First-principles data

We ran r2SCAN+rVV10 on V2Te3 (C2/m) and found that its bulk modulus B$_{0}$ is 30 GPa.

We ran DFT-r2SCAN on Al$_{2}$Co$_{3}$Nb (P4/mmm, tetragonal) and found that its bulk modulus B$_{0}$ is 161 GPa.

We ran DFT-r2SCAN on Sc$_{4}$AsS$_{2}$ (Cmcm, orthorhombic) and found that its bulk modulus B$_{0}$ is 98 GPa.

When ordered Mg$_{0.75}$Zn$_{0.25}$S (P$\bar{4}$3m, cubic) is calculated with DFT-r2SCAN, the bulk modulus B$_{0}$ is 64 GPa.

When C$_{6}$H$_{8}$KN$_{5}$O$_{2}$ (C2/c, monoclinic) is calculated with r2SCAN+rVV10, the bulk modulus B$_{0}$ is 16 GPa.

When Ba2P2O7 (P1) is calculated with DFT-r2SCAN, the bulk modulus B$_{0}$ is 61 GPa.

We ran DFT-r2SCAN on Sr5Al2Si7 (C2/m) and found that its bulk modulus B$_{0}$ is 49 GPa.

We ran DFT-r2SCAN on RuCuO$_{3}$ (Im$\bar{3}$, cubic) and found that its bulk modulus B$_{0}$ is 243 GPa.